{"compound": "a-InGaZnO₄ with a surface OH coverage of 6.9 per nm²", "system": "tricarbonyl(trimethylenemethane)ruthenium adsorbed, in-plane cell area 1.16 nm², pressure of the gas 10 Pa", "method": "transition-state theory on ωB97M-V//r2SCAN+rVV10", "remark": "not checked against measurements; one patch of a glass that a learned potential made; the slab has a lower form", "log10 of the equilibrium fractional coverage by the intact molecule, ignoring reactions (250 °C)": -6.3}
{"compound": "OH/NH-covered β-Si₃N₄(0001), with 6.0 OH nm⁻² and 6.0 NH nm⁻²", "system": "tetrakis(ethylmethylamido)hafnium adsorbed, in-plane cell area 1.50 nm², pressure of the gas 10 Pa", "method": "transition-state theory on optB88-vdW//r2SCAN+rVV10", "remark": "not checked against measurements; the slab has a lower form", "log10 of the equilibrium fractional coverage by the intact molecule, ignoring reactions (250 °C)": -4.0}
{"compound": "amorphous SiO2 with 4.1 OH per nm²", "system": "WCl5 adsorbed on a full inhibitor layer of bis(dimethylamino)dimethylsilane (bound by SiMe2(NMe2)2 + H* → SiC4H12N* + C2H7N; 2.1 per nm²), 1.45 nm² cell, gas at 10 Pa", "method": "transition-state theory on rev-vdW-DF2//r2SCAN+rVV10", "remark": "not checked against measurements; one patch of a glass that a learned potential made; the slab has a lower form; with estimated vibrations", "log10 of the equilibrium fractional coverage by the intact molecule, ignoring reactions (400 °C)": -6.8}
{"compound": "a-Al₂O₃ with a surface OH coverage of 7.2 per nm²", "system": "bis(ethylcyclopentadienyl)ruthenium adsorbed on a full inhibitor layer of acetylacetone (enol) (bound by Hacac + OH* → C5H7O2* + H2O; 3.6 per nm²), less one molecule per cell,, in-plane cell area 1.11 nm², pressure of the gas 10 Pa", "method": "transition-state theory on ωB97M-V//r2SCAN+rVV10", "remark": "not checked against measurements; one patch of a glass that a learned potential made; the slab has a lower form; with estimated vibrations", "log10 of the equilibrium fractional coverage by the intact molecule, ignoring reactions (250 °C)": -6.8}
{"compound": "bare W(110)", "system": "HfI4 adsorbed on a full inhibitor layer of acetic acid (bound by AcOH → C2H3O2* + ½ H2; 7.4 per nm²), 1.48 nm² cell, gas at 10 Pa", "method": "transition-state theory on rev-vdW-DF2//r2SCAN+rVV10", "remark": "not checked against measurements; with estimated vibrations", "log10 of the equilibrium fractional coverage by the intact molecule, ignoring reactions (250 °C)": -10.7}
{"compound": "pristine Ge(100) with tilted dimers in a p(2×2) arrangement", "system": "methylsilane adsorbed, in-plane cell area 1.28 nm², pressure of the gas 10 Pa", "method": "transition-state theory on r2SCAN+rVV10", "log10 of the equilibrium fractional coverage by the intact molecule, ignoring reactions (250 °C)": -6.7}
{"compound": "H-terminated 4H-SiC(0001) (one H per surface Si atom)", "system": "tetrakis(dimethylamido)hafnium adsorbed, in-plane cell area 0.98 nm², pressure of the gas 10 Pa", "method": "transition-state theory on ωB97M-V//r2SCAN+rVV10", "remark": "not checked against measurements; on the hexagonally stacked one of this polytype's two terraces", "log10 of the equilibrium fractional coverage by the intact molecule, ignoring reactions (250 °C)": -8.8}
{"compound": "bare Mo(110)", "system": "acetylacetone (enol) adsorbed, 1.12 nm² cell, gas at 10 Pa", "method": "transition-state theory on rev-vdW-DF2//r2SCAN+rVV10", "remark": "this method missed its lab check on desorption", "log10 of the equilibrium fractional coverage by the intact molecule, ignoring reactions (250 °C)": 0.0}
{"compound": "clean ruthenium (0001) surface", "system": "tricarbonyl(trimethylenemethane)ruthenium adsorbed on a full inhibitor layer of methanesulfonic acid (bound by MeSO3H → CH3SO3* + ½ H2; 5.7 per nm²), less one molecule per cell,, in-plane cell area 1.57 nm², pressure of the gas 10 Pa", "method": "transition-state theory on r2SCAN+rVV10", "remark": "not checked against measurements; with estimated vibrations", "log10 of the equilibrium fractional coverage by the intact molecule, ignoring reactions (250 °C)": -8.1}
{"compound": "bare Cu(111)", "system": "RuO4 adsorbed on a full inhibitor layer of methanesulfonic acid (bound by MeSO3H → CH3SO3* + ½ H2; 5.4 per nm²), 1.48 nm² cell, gas at 10 Pa", "method": "transition-state theory on rev-vdW-DF2//r2SCAN+rVV10", "remark": "not checked against measurements; the adsorbed precursor has a lower state, perhaps behind a barrier; the adsorbed precursor is ionized, so this holds only at about one per cell; the inhibitors move aside, over an unknown barrier; the reference layer relaxed to a lower form; with estimated vibrations", "log10 of the equilibrium fractional coverage by the intact molecule, ignoring reactions (250 °C)": -6.5}
{"compound": "bare TiN(100) slab", "system": "MoCl5 adsorbed on a full inhibitor layer of 1,2,4-triazole (bound by triazole → C2H2N3* + ½ H2; 5.6 per nm²), in-plane cell area 1.78 nm², pressure of the gas 10 Pa", "method": "transition-state theory on optB88-vdW//r2SCAN+rVV10", "remark": "not checked against measurements; its electronic state is in doubt; with estimated vibrations", "log10 of the equilibrium fractional coverage by the intact molecule, ignoring reactions (400 °C)": -5.1}
{"compound": "a-Ta₂O₅ with a surface OH coverage of 4.7 per nm²", "system": "Hf(NO3)4 adsorbed, in-plane cell area 1.27 nm², pressure of the gas 10 Pa", "method": "transition-state theory on ωB97M-V//r2SCAN+rVV10", "remark": "not checked against measurements; one patch of a glass that a learned potential made; the slab has a lower form", "log10 of the equilibrium fractional coverage by the intact molecule, ignoring reactions (250 °C)": 0.0}
{"compound": "hydroxylated monoclinic HfO2(-111), with 2.3 terminal OH and 2.3 bridging OH per nm²", "system": "MoO2Cl2 adsorbed, 1.31 nm² cell, gas at 10 Pa", "method": "transition-state theory on rev-vdW-DF2//r2SCAN+rVV10", "remark": "not checked against measurements", "log10 of the equilibrium fractional coverage by the intact molecule, ignoring reactions (250 °C)": 0.0}
{"compound": "bare RuO₂(110) slab", "system": "H2 adsorbed, in-plane cell area 1.18 nm², pressure of the gas 10 Pa", "method": "transition-state theory on rev-vdW-DF2//r2SCAN+rVV10", "remark": "this method missed its lab check on desorption; its electronic state is in doubt; r2SCAN+rVV10's magnetism here may be an artefact", "log10 of the equilibrium fractional coverage by the intact molecule, ignoring reactions (250 °C)": -6.1}
{"compound": "OH-covered Cu₂O(100) (5.6 bridging OH per nm²), a model for native Cu oxide", "system": "H2 adsorbed on a full inhibitor layer of acetylacetone (enol) (bound by Hacac + OH* → C5H7O2* + H2O; 2.8 per nm²), in-plane cell area 1.43 nm², pressure of the gas 10 Pa", "method": "transition-state theory on r2SCAN+rVV10", "remark": "this method missed its lab check on layers' densities and losses", "log10 of the equilibrium fractional coverage by the intact molecule, ignoring reactions (250 °C)": -7.5}